Calculated properties

compound	space group	system	method	remark	result
orthorhombic Al13Co4	Pnnm	substitutional Si on the Al site (site 8 of 15), 1 out of 78	HSE06	-	electronic density of states near the Fermi level (within about 0.4 eV) 0.233 states/eV per atom
monoclinic CuAg2Au5	C2/m	-	PBEsol	-	electronic density of states near the Fermi level (within about 0.4 eV) 0.294 states/eV per atom
θ-Al2Cu	I4/mcm	Zr substituting for Al, 3.12% Zr	HSE06	-	electronic density of states near the Fermi level (within about 0.4 eV) 0.232 states/eV per atom
Ti2NbZn	I4/mmm	neutral N interstitial, 36-atom cell	HISS	-	electronic density of states near the Fermi level (within about 0.4 eV) 0.572 states/eV per atom
cubic perovskite FeSrO3	-	substitutional K on the Sr site, 1 out of 8	PBEsol	-	electronic density of states near the Fermi level (within about 0.4 eV) 0.255 states/eV per atom; spin polarization around the Fermi energy -26.27 %; highest spin magnetic moment among all atomic sites 2.486 Bohr magnetons
tetragonal AlPt2TiSr	I-4m2	neutral Al-site vacancy, cell size N_atoms = 25	r2SCAN	-	electronic density of states near the Fermi level (within about 0.4 eV) 0.836 states/eV per atom
Li8NbO6	R-3	N substituting for O, 8.33% N	OFR2	-	electronic density of states near the Fermi level (within about 0.4 eV) 0.282 states/eV per atom
rhombohedral Al9CaSr4	R-3m	-	HSE06	-	electronic density of states near the Fermi level (within about 0.4 eV) 0.364 states/eV per atom
CaMg11Pd	C2/m	neutral Pd vacancy, 52-atom cell	r2SCAN+rVV10	-	electronic density of states near the Fermi level (within about 0.4 eV) 0.457 states/eV per atom
monoclinic NiTi2ZrSi4	Pm	substitutional Hf on the Zr site, 1 out of 4	PBEsol	-	electronic density of states near the Fermi level (within about 0.4 eV) 0.585 states/eV per atom
monoclinic MgCaBa2N8	C2	-	r2SCAN	-	electronic density of states near the Fermi level (within about 0.4 eV) 0.500 states/eV per atom
tetragonal Ga6AgBa	P4/mmm	neutral Ag-site vacancy, cell size N_atoms = 32	r2SCAN	doubtful: the average over energy may be far from the value at the Fermi level itself, and can even change the other way	electronic density of states near the Fermi level (within about 0.4 eV) 0.285 states/eV per atom
monoclinic Sc2YCaSe4	P2/m	substitutional Pb on the Ca site, 1 out of 4	HSE06	-	electronic density of states near the Fermi level (within about 0.4 eV) 0.431 states/eV per atom
rhombohedral ordered CaMg1.5Zn0.5	R-3m	substitutional Au on the Zn site, 1 out of 4	HSE06	-	electronic density of states near the Fermi level (within about 0.4 eV) 0.535 states/eV per atom
orthorhombic Co2Rh3La2B4	Fmmm	neutral B antisite on the Co site, cell size N_atoms = 33	vdW-DF-cx	-	electronic density of states near the Fermi level (within about 0.4 eV) 0.396 states/eV per atom
Zr3AlC2 MAX phase	P63/mmc	-	AM05	-	electronic density of states near the Fermi level (within about 0.4 eV) 0.311 states/eV per atom